Calculated properties

formula, symmetry, system, theory, remark, result
one Cu-for-Al substitution 2.9 Å deep in NiAl(100) with Al termination, -, -, RPBE on rescaled rev-vdW-DF2 geometries, the same calculation in rev-vdW-DF2 missed its lab check on pure metals, energy change on moving the impurity to this site from an equivalent site 5.7 Å below the surface -0.22 eV
Pd incorporated at one Si lattice site in the surface plane of CoSi(100) with mixed Co–Si termination, -, -, r2SCAN+rVV10 on rescaled rev-vdW-DF2 geometries, the same calculation in rev-vdW-DF2 missed its lab check on pure metals; the slab may have a lower magnetic state, energy change on moving the impurity to this site from an equivalent site 4.4 Å below the surface -0.74 eV
Ti, "P6₃/mmc, No. 194", La substituting for Ti at the I2 intrinsic stacking fault on (0001), RPBE on r2SCAN geometries, not checked against measurements, "E_seg at the site nearest the fault plane, negative for binding -0.485 eV"
sulfur replacing one tantalum atom 0.6 Å below the nitrogen-terminated (10-11) face of ε-phase TaN, -, S displaced from the lattice site after relaxation, r2SCAN+rVV10 on rescaled rev-vdW-DF2 geometries, "the same calculation in rev-vdW-DF2 missed its lab check on pure metals; metastable, as the impurity lies over 1 eV lower away from the site; reference state: metastable, as a structure with a displaced host atom lies over 1 eV lower", energy change on moving the impurity to this site from an equivalent site 3.7 Å below the surface -6.50 eV
HfN, "Fm-3m, No. 225", "Al replacing Hf at the metal-centered coherent twin boundary (cations on the twin plane), (111),", r²SCAN, not checked against measurements, "E_seg at the site nearest the fault plane, negative for binding 1.666 eV; minimum segregation energy among sites near the fault, negative if attractive -0.134 eV; change in fault energy per 1% of sites, estimated for a dilute random solid solution 20.7 mJ/m²"
SiC, P63mc, "interstitial Cu at the stacking fault (4,1) on (0001), 4H polytype, Zhdanov numbers counted towards the Si face, charge +1", r2SCAN (VASP), not checked against measurements; uncertain by about 0.005 eV from the potential step across the fault, "fault segregation energy, minimum-energy site near the middle of the polar fault, negative for attraction, relative to the guest's lower-energy side 0.009 eV"
Ir replacing one Si atom at a depth of 3.1 Å in Ni-terminated δ-Ni₂Si(100), -, indexed with b < a < c, r2SCAN+rVV10 on rescaled rev-vdW-DF2 geometries, "the same calculation in rev-vdW-DF2 missed its lab check on pure metals; a whole plane shifted sideways, so it may depend on the slab's size", energy change on moving the impurity to this site from an equivalent site 3.5 Å below the surface -0.17 eV